DFT results

At the r2SCAN+rVV10 level, rhombohedral GaAuSTe (R3m) shows a density of states within about 0.2 eV of the Fermi level of 0.099 states/eV per atom. At the DFT (PBE) level, Cd2ZnSeTe2 (Imm2) (+4.5% shear strain between [010] and [001]) shows a hole mass (harmonic mean over directions) of 0.183 m_e, an energy relative to the unstrained cell of 3.704 meV/atom and a shear stress of 0.847 GPa. According to DFT (PBEsol), CdZnSnGeO6 (R3) (+1.8% shear strain between [0001] and [1-100]) has a mean distance to the nearest neighbour of 1.974 Å, a shortest distance from O to its first shell of neighbours of 1.914 Å and a longest distance from O to its first shell of neighbours of 2.324 Å. At the DFT (PBEsol) level, tetragonal AlInCu<sub>2</sub>Te<sub>4</sub> (I-4) shows a hole mass (harmonic mean over directions) of 0.143 m_e. At the SevenNet-l3i5 (machine-learned potential) level, orthorhombic PbK<sub>4</sub>I<sub>6</sub> (Pbam) (under uniaxial strain of +3% in the [001] direction, other dimensions fixed) shows an energy relative to the unstrained cell of 2.480 meV/atom and a uniaxial stress, positive in tension of 0.588 GPa. At the optB88-vdW level, BaLaFe2O6 (Fm-3m) (no spin) (remark: doubtful: it includes the strain energy of another functional's geometry) shows an energy relative to the ferromagnetic start of 893.6 meV per Fe atom. At the DFT (PBEsol) level, orthorhombic SnAlCu<sub>6</sub> (Pmm2) (under uniaxial strain of +3% in the [001] direction, other dimensions fixed) shows a density of states within about 0.2 eV of the Fermi level of 0.280 states/eV per atom, an energy relative to the unstrained cell of 6.291 meV/atom and a uniaxial stress, positive in tension of 5.252 GPa. At the DFT (LDA) level, CaSn2ZnSe4 (P4mm) (at 2 GPa) shows a density of states within about 0.2 eV of the Fermi level of 0.233 states/eV per atom. At the PW91 level, tetragonal Ag<sub>3</sub>Li (I4/mmm) shows a density of states within about 0.2 eV of the Fermi level of 0.279 states/eV per atom and a mean Fermi velocity of 11.07 10⁵ m/s. At the DFT (PBEsol) level, monoclinic Ge<sub>7</sub>Se<sub>6</sub>Te (C2/m) shows a volume of 22.1 Å³ per atom. According to DFT (PBEsol), HfZrO4 (P-4m2) (-2% biaxial strain in the (001) plane) has a lowest optical phonon at the zone centre (negative if imaginary) of 125.3 cm⁻¹ and a mean electronic relative permittivity of 5.356. According to WC, zinc aluminate spinel (Fd-3m) has a calculated band gap of 4.01 eV.